Simulation summary

reaction SiH4* + I* → SiH3* + HI* on Si-terminated TaSi2(10-12) precovered with 6.5 I per nm², 1.53 nm² cell
functional: r2SCAN+rVV10//rev-vdW-DF2
remark: the same calculation in rev-vdW-DF2 missed its lab check on clean surfaces' barriers; the barrier may be far too high, as the path may not begin at the reactant's lowest pose; the surface itself rearranges; the search may have missed a lower arrangement of the layer; it binds differently on the clean surface
E_TS(covered) − E_TS(clean), both relative to the gas phase: 1.80 eV

reaction MoCp(CO)2(NO)* → Mo(cyclo[CCHCHCHCH])(CO)2(NO)* + H* on Mo(321) precovered with 10.8 NH per nm², 1.67 nm² cell
functional: optB88-vdW//rev-vdW-DF2
remark: the same calculation in rev-vdW-DF2 missed its lab check on clean surfaces' barriers; the barrier may be far too high, as the path may not begin at the reactant's lowest pose; it binds differently on the clean surface
E_TS(covered) − E_TS(clean), both relative to the gas phase: 4.35 eV

the reaction Ir(CH2CHCHCH2)(Cp)* → Ir(Cp)* + CH2CHCHCH2* on Ir(111) precovered with 5.6 NH per nm², 1.61 nm² cell
functional: rev-vdW-DF2
remark: this method missed its lab check on clean surfaces' barriers; the layer has a lower arrangement that the search missed; counts from the reactant's rearranged layer; the top may be too high, as its layer is in a higher form than the reactant's; the search may have missed a lower arrangement of the layer; DFT didn't follow the whole path; it binds differently on the clean surface; the clean surface's value is doubtful
E_TS(covered) − E_TS(clean), both relative to the gas phase: 1.91 eV

decomposition of surface-bound N2O to surface-bound N2 and O on Rh(111) already carrying 9.9 O adatoms per nm², 1.01 nm² cell
functional: r2SCAN+rVV10//rev-vdW-DF2
remark: the same calculation in rev-vdW-DF2 missed its lab check on clean surfaces' barriers; the barrier may be far too high, as the path may not begin at the reactant's lowest pose; the layer rearranges into a higher form than its reference, and a lower one may exist; the search may have missed a lower arrangement of the layer; the slab's lower magnetic state isn't used; it binds differently on the clean surface
E_TS(covered) − E_TS(clean), both relative to the gas phase: 1.31 eV

the reaction SiH3CH3* → CH3* + SiH3* on Si-terminated C54-TiSi2(111) precovered with 5.9 I per nm², 1.36 nm² cell
functional: RPBE//rev-vdW-DF2
remark: the layer has a lower arrangement that the search missed; DFT didn't follow the whole path; it binds differently on the clean surface
E_TS(covered) − E_TS(clean), both relative to the gas phase: 1.60 eV

the reaction Ru(tmm)(CO)3* → Ru(CO)3* + tmm* on Ru(10-15) precovered with 8.9 CO per nm², 1.69 nm² cell, tmm: trimethylenemethane
functional: rev-vdW-DF2
remark: this method missed its lab check on clean surfaces' barriers; the saddle has no imaginary mode on a rigid slab; the clean surface's value is doubtful
E_TS(covered) − E_TS(clean), both relative to the gas phase: 2.54 eV

surface reaction SiHCl3* → SiHCl2* + Cl* on CoSi (100), Co/Si-terminated, carrying 1.9 EtCp per nm² beforehand, 1.56 nm² cell
functional: RPBE//rev-vdW-DF2
remark: DFT didn't follow the whole path; it binds differently on the clean surface; the clean surface's cell may differ in width
E_TS(covered) − E_TS(clean), both relative to the gas phase: 0.66 eV

reaction Ru(tmm)(CO)3* → Ru(CO)3* + tmm* on Al-terminated RuAl(100) precovered with 3.1 CH3CH(CH2)CH3 per nm², 1.61 nm² cell, tmm: trimethylenemethane
functional: optB88-vdW//rev-vdW-DF2
remark: the same calculation in rev-vdW-DF2 missed its lab check on clean surfaces' barriers; only an estimate, as no saddle converged; the clean surface's value is doubtful
E_TS(covered) − E_TS(clean), both relative to the gas phase: 2.96 eV

elementary step Ni(CO)4* → Ni(CO)3* + CO* on NiSi(111) (Ni/Si termination) precovered with 4.3 I per nm², 1.16 nm² cell
functional: RPBE//rev-vdW-DF2
remark: it binds differently on the clean surface; the clean surface's value is doubtful
E_TS(covered) − E_TS(clean), both relative to the gas phase: 1.54 eV

dissociation of adsorbed MoO2Br2 into MoO2Br* and Br* on Si-terminated MoSi2(112) (tetragonal phase) bearing 4.0 N(CH3)2 per nm², 1.24 nm² cell
functional: optB88-vdW//rev-vdW-DF2
remark: the same calculation in rev-vdW-DF2 missed its lab check on clean surfaces' barriers; the saddle has no imaginary mode on a rigid slab; the surface itself rearranges
E_TS(covered) − E_TS(clean), both relative to the gas phase: 0.48 eV